crystal  space group  case  theory  cell parameter a [Å]  b-axis length [Å]  unit-cell edge length c [Å]  mean distance between the dopant and its 4 nearest neighbours [Å]  atomic volume change ΔΩ/Ω0 [%]
ordered Ga0.5Al0.5As  Cm  Si_As defect (site 2 of 6), with 8.33% silicon  DFT-PBE  17.78  4.042  8.148  2.439  -0.202